Computed values

[transition-state theory on ωB97M-V//r2SCAN+rVV10] a-Si3N4 with 4.3 NH2/nm² and 4.3 NH/nm², HfI4 adsorbed on a full inhibitor layer of acetic acid (bound by AcOH + NH2* → C2H3O2* + NH3; 4.3 per nm²), 1.16 nm² supercell, gas pressure 10 Pa (remark: not checked against measurements; one patch of a glass that a learned potential made; the slab has a lower form; with estimated vibrations): log10(θ) at adsorption-desorption equilibrium for the intact molecule, 250 °C, reactions ignored = 0.0
[r2SCAN+rVV10] Si2Cl6 on an initially clean (110) surface of NiAl, intact molecule, surface coverage 1.08 nm^-2 (remark: this method missed its lab check; at best metastable, as a reacted form is lower in r2SCAN+rVV10): adsorption energy (negative if bound) = -0.49 eV
[transition-state theory on HSE06-D3(BJ)//r2SCAN+rVV10] a-Al2O3 with a surface OH coverage of 7.2 per nm², tetrakis(dimethylamido)hafnium adsorbed on a full inhibitor layer of aniline (bound by aniline + OH* → C6H6N* + H2O; 4.5 per nm²), 1.11 nm² periodic slab model (remark: not checked against measurements; one patch of a glass that a learned potential made; the slab has a lower form; with estimated vibrations): log10 k_des (k_des in s⁻¹) for desorption of the intact molecule at 150 °C = 11.4, log10 k_des (k_des in s⁻¹) for desorption of the intact molecule at 250 °C = 12.9
[r2SCAN+rVV10] initially bare amorphous HfO2, after adsorbing 7.5 HCl per nm², 1.20 nm² cell (remark: a rebuilt layer, which a real surface needn't reach; one patch of a glass that a learned potential made): mean QTAIM (Bader) atomic charge in the starting surface, surface O subsequently bonded to 1 added H = -1.33 e, mean QTAIM (Bader) atomic charge of surface O in the modified surface, 1 added H attached = -1.31 e, average initial length of the O–Hf back bonds left unbroken by the modification, for surface O atoms that bond to 1 added H = 2.151 Å, mean O–Hf back-bond length after modification, intact back bonds of surface O bonded to 1 added H = 2.272 Å
[HSE06 + Boltzmann transport with a constant mean free path] B11 ZrAg, crystal structure from r2SCAN (remark: not checked against measurements): orbital MR (B ⊥ I, Bλ = 100 T nm, three-axis average) = 0.46 %, orbital MR (B ⊥ I, Bλ = 1000 T nm, three-axis average) = 21 %, orbital Δρ/ρ (B ∥ I, three-axis average, Bℓ = 100 T nm) = 0.26 %, orbital Δρ/ρ (B ∥ I, three-axis average, Bℓ = 1000 T nm) = 10 %
[hybrid DFT (HSE06)] h-BN, calcium atom occupying a boron lattice site: nearest-neighbor Ca-N distance (charge state +1) = 2.24 Å, Δr(Ca) from the lattice site, q = +1 = 1.39 Å, nearest-neighbor Ca-N distance (charge state 0) = 2.14 Å, Δr(Ca) from the lattice site, q = 0 = 1.21 Å, nearest-neighbor Ca-N distance (charge state -1) = 2.15 Å, Δr(Ca) from the lattice site, q = -1 = 1.18 Å
[ωB97M-V//ωB97X-D3(BJ)] gas-phase dissociative ionization e⁻ + ZrCl4(PMe3) → ZrCl4⁺ + PMe3 + 2 e⁻ (remark: not checked against measurements): thermochemical threshold Eth(0 K) = 12.32 eV
[RPBE//rev-vdW-DF2] H2_ad → 2 H_ad on Mo(110) with a preadsorbed O layer of 10.7 atoms nm⁻², periodic surface cell of 1.12 square nanometres (remark: the layer rearranges into a lower form than its reference; the layer has a lower arrangement that the search missed): reverse reaction barrier with respect to separately adsorbed products = 0.81 eV
[HSE06 + Boltzmann transport with a constant mean free path] Heusler Au2ZrIn in Fm-3m, crystal structure from r2SCAN (remark: not checked against measurements): orbital MR (B ⊥ I, Bλ = 100 T nm, three-axis average) = 0.31 %, orbital MR (B ⊥ I, Bλ = 1000 T nm, three-axis average) = 8.6 %, orbital Δρ/ρ (B ∥ I, three-axis average, Bℓ = 100 T nm) = 0.34 %, orbital Δρ/ρ (B ∥ I, three-axis average, Bℓ = 1000 T nm) = 8.5 %
[r2SCAN+rVV10] polar orthorhombic ZrO2 (space group 29) with a cation-site Ti fraction of 6.25%, epitaxial constraint: polar phase (001), biaxial strain +3%, orientation of lowest energy for this phase, 1 SQS, Zr30Ti2O64: Q_Bader(Ti), mean = 2.36 e, Q_Bader(Zr), mean = 2.69 e, Q_Bader(O), mean = -1.33 e
[PBEsol on HSE06 geometries] SiO2 on Si(001) (model 3), O vacancy (charge 0; 2.7 Å into the amorphous SiO2 from the interface; nearest its centre are Si at 1.2 Å, Si at 1.5 Å and O at 2.1 Å) in a stack (remark: atoms' shifts narrowly missed their lab check; one small model of the interface): defect-induced initial-state O 1s binding-energy shift averaged over 2 atoms 2.6 Å from the defect center = -0.01 eV, initial-state O 1s binding energy shift due to the defect, for a single atom 3.2 Å from the defect centre = 0.06 eV, initial-state Si 2p binding energy shift due to the defect, for a single atom 3.4 Å from the defect centre = 0.12 eV, initial-state Si 2p binding energy shift due to the defect, for a single atom 3.7 Å from the defect centre = 0.05 eV, initial-state O 1s binding energy shift due to the defect, for a single atom 3.7 Å from the defect centre = 0.01 eV, defect-induced initial-state O 1s binding-energy shift for one atom 3.8 Å from the defect center (lower-valued of 2 site types at that distance) = -0.05 eV
[DFT (r2SCAN)] InGaZnO4 in a low-density amorphous state at 5.53 g/cm³, Ga atom (bonded to 4 O; 3.68 Å from the defect) at interstitial H (charge -1; as H on metal; nearest metals In at 1.8 Å, In at 2.0 Å, In at 3.3 Å, Zn at 3.4 Å and Ga at 3.4 Å) (remark: not checked against measurements; a learned potential made the glass; usually not the lowest form at this charge; without the cell's charged background, about 0.2 eV higher per unit of positive charge; with the core hole its sign may differ): Ga 1s binding energy shift in the initial-state approximation, relative to the Ga mean in the pristine film = 0.30 eV, initial-state Ga 1s core-level shift (CLS) from the same atom's binding energy in the pristine structure = -0.18 eV
[optB88-vdW//rev-vdW-DF2] orthorhombic WO2F2 in Cmcm (remark: not checked against measurements; has imaginary modes): formation energy from the elements (from solid W and O₂ gas and F₂ gas) = -2.63 eV atom⁻¹
[rev-vdW-DF2] BH2 on Rh(211): net charge of the adsorbed species by Bader analysis = -0.03 e, adsorbate-induced work function change, one adsorbate per 1.07 nm² = 0.00 eV, largest harmonic frequency of the adsorbed species = 1685 cm⁻¹
[rev-vdW-DF2 on r2SCAN+rVV10 geometries] densified SiO2 glass, one Ar atom, bottleneck of one cell, ring = 8 Si + 8 O, d(bottleneck center–nearest atom) = 1.9 Å in the unperturbed host, guest–host d_min = 2.49 Å for Ar···O (remark: not checked against measurements; the glass is a bond-switching model): gas permeation barrier, taken as the maximum insertion energy along the easiest path through the glass with respect to the free gas = 1.67 eV, diffusion energy barrier ΔE_diff (top of the easiest pathway through the glass, with the lowest-energy site as zero) = 1.84 eV
[DFT (r2SCAN)] interstitial-type O defect near the boundary of non-crystalline HfO2 on non-crystalline InGaZn4O7, 0.5 Å into the amorphous InGaZn4O7 from interface 1, bonded to 1 Ga + 1 Hf + 1 O at charge 0, bonded to 1 Ga + 1 Hf + 2 Zn at charge -2 (remark: one site in one model; shallow levels aren't counted): thermodynamically stable charge state with EF at the valence band maximum of amorphous InGaZn4O7 = 0.00 e, equilibrium charge state at EF = EC in a-InGaZn4O7 = -2 e